Computed values

[r²SCAN] monoclinic copper cobalt tin sulfide Cu4CoSn2S7 (C2, no. 5) (remark: not the ground state): mean distance from Sn to its 4 nearest neighbours = 2.452 Å
[GGA-PBEsol] triclinic Sn5Si6Ge (P1, no. 1): mean distance from Sn to its 4 nearest neighbours = 2.747 Å
[HSE] monoclinic ordered ZnSn0.25Si0.75P2 (C2, no. 5): mean distance from Sn to its 4 nearest neighbours = 2.472 Å, mean distance from Si to its 4 nearest neighbours = 2.263 Å
[r2SCAN+D3(BJ)] orthorhombic ordered CuSn0.5Ge0.5O3 (Pmm2, no. 25): mean distance from Sn to its 4 nearest neighbours = 1.968 Å
[r²SCAN] orthorhombic ordered Si4Sn2.5Ge0.5C (Amm2, no. 38): mean distance from Sn to its 4 nearest neighbours = 2.558 Å
[GGA-PBEsol] SnSi (P21): mean distance from Sn to its 4 nearest neighbours = 2.871 Å
[HSE] Sn3GeRuP4 (P1): mean distance from Sn to its 4 nearest neighbours = 2.555 Å
[GGA-PBEsol] orthorhombic PbSnSb2O4Cl2 (Amm2, no. 38): mean distance from Sn to its 4 nearest neighbours = 2.368 Å
[r²SCAN] Be2Cd2Sn3PbAs8 (C2): mean distance from Sn to its 4 nearest neighbours = 2.629 Å, mean distance from Pb to its 4 nearest neighbours = 2.736 Å
[r²SCAN] triclinic ordered Sn0.2Ge0.4Si0.4 (P1, no. 1): mean distance from Sn to its 4 nearest neighbours = 2.585 Å
[r²SCAN] triclinic ordered BaSn0.75Ge0.25O3 (P1, no. 1): mean distance from Sn to its 4 nearest neighbours = 2.017 Å
[r²SCAN] monoclinic ordered Sn1.5Si1.5N4 (Cc, no. 9): mean distance from Sn to its 4 nearest neighbours = 2.025 Å
[r²SCAN] monoclinic ordered Ge0.8Sn0.2 (C2/m, no. 12): mean distance from Sn to its 4 nearest neighbours = 2.663 Å
[r2SCAN+D3(BJ)] monoclinic SnSeS (Pc, no. 7): mean distance from Sn to its 4 nearest neighbours = 2.482 Å
[r²SCAN] triclinic ordered ZnSn0.75Ge0.25N2 (P1, no. 1): mean distance from Sn to its 4 nearest neighbours = 2.064 Å
[r2SCAN+D3(BJ)] SnPtTa4S12 (P-1): mean distance from Sn to its 4 nearest neighbours = 2.512 Å